Simulation summary

PBEsol+DMFT predicts that alpha-nickel(II) molybdate has a largest lasting magnetic moment of any d shell in the paramagnetic regime of 1.832 μB and a largest instantaneous d-shell magnetic moment of 1.887 μB. PBEsol+DMFT gives a (0001)-oriented film of In3Ti4 (~12 Å slab cut parallel to the {0001} planes of the hexagonal parent structure) a largest lasting magnetic moment of any d shell in the paramagnetic regime of 0.624 μB, a largest instantaneous d-shell magnetic moment of 1.792 μB and a quasiparticle mass renormalization of 1.404. PBEsol+DMFT gives tetragonal Al4Co2TaTi in P4mm a largest lasting magnetic moment of any d shell in the paramagnetic regime of 0.212 μB and a largest instantaneous d-shell magnetic moment of 1.639 μB. PBEsol+DMFT gives Ag substituting for Ge in Mn3Ge in P63/mmc (25% Ag) a largest lasting magnetic moment of any d shell in the paramagnetic regime of 1.599 μB and a largest instantaneous d-shell magnetic moment of 2.460 μB.